Computed values

shorted metal-ferroelectric-metal structure of Pca2_1 Hf0.5Zr0.5O2(001) with Mo(110) as top and bottom electrodes, 8 cation planes thick, ordered alloy, bcc Mo strained to fit the film, single domain, polarization counted from cubic fluorite, with In in place of all the outermost cations and 1/2 O removed for each outermost cation at its top interface, at the bottom electrode | RPBE on r2SCAN+rVV10 geometries (remark: the same calculation in r2SCAN+rVV10 missed its lab check; an interface reacted; includes any change in the interface's bonding) | change in electron barrier height on polarisation reversal (pointing away from the electrode minus towards it) 0.29 eV
shorted FeCAP made of (001)-oriented Pca21 HfO2 and (111)-oriented, titanium-terminated TiN electrodes, 8 cation planes thick, rock-salt TiN strained to fit the film, abrupt single-domain model, polarization counted from cubic fluorite, with 1/2 O removed and 1/2 F added for each outermost cation at its top interface, at the top electrode | PBEsol with a finer k-mesh on r2SCAN+rVV10 geometries (remark: the same calculation in r2SCAN+rVV10 missed its lab check; includes any change in the interface's bonding) | change in electron barrier height on polarisation reversal (pointing away from the electrode minus towards it) 0.27 eV
shorted FeCAP made of (001)-oriented Pca21 Hf0.5Zr0.5O2 and (100)-oriented, oxygen-terminated RuO2 electrodes, 8 cation planes thick, ordered alloy, rutile RuO2 strained to fit the film, abrupt single-domain model, polarization counted from cubic fluorite, with 1/2 H added for each outermost cation at its top interface, at the top electrode | r2SCAN+rVV10 (remark: this method missed its lab check; an electrode reconstructed; sensitive to spin; includes any change in the interface's bonding) | change in electron barrier height on polarisation reversal (pointing away from the electrode minus towards it) 0.89 eV | effective screening length λ 0.106 Å
short-circuited Rh(111)/Hf0.5Zr0.5O2(111)/Rh(111) capacitor with the film in the ferroelectric Pca2_1 phase, 6 cation planes thick, ordered alloy, fcc Rh strained to fit the film, abrupt single-domain model, polarization counted from cubic fluorite, with 1/2 N added for each outermost cation at its top interface, at the top electrode | LDA on r2SCAN+rVV10 geometries (remark: the same calculation in r2SCAN+rVV10 missed its lab check; includes any change in the interface's bonding) | change in electron barrier height on polarisation reversal (pointing away from the electrode minus towards it) 0.28 eV